DFT results

Calculations on a Ge_Al center (next to 1 As and 3 P) in Al2PAs in R3m (site fraction 1/14) with DFT-r2SCAN yield a lattice constant a of 3.955 angstrom, a cell length c of 19.31 angstrom, a mean dopant-site bond length (CN = 4) of 2.494 angstrom and a change in average atomic volume of 0.733 %.
Calculations on Zr3Ge3N8 in R3 with DFT-PBEsol yield a lattice constant a of 9.411 angstrom and a cell length c of 6.835 angstrom.
With DFT-PBEsol, we obtain for a Co_Ni center in NiPdFe2 in P4/mmm (25% Co doping) a lattice constant a of 3.629 angstrom, a cell length c of 3.645 angstrom, a mean dopant-site bond length (CN = 12) of 2.565 angstrom and a change in average atomic volume of -0.074 %.
With DFT-PBEsol, we obtain for an In_Ti center in cubic perovskite TiSrO3 (14.3% In doping) a lattice constant a of 3.937 angstrom, a mean dopant-site bond length (CN = 6) of 2.092 angstrom and a change in average atomic volume of 3.212 %.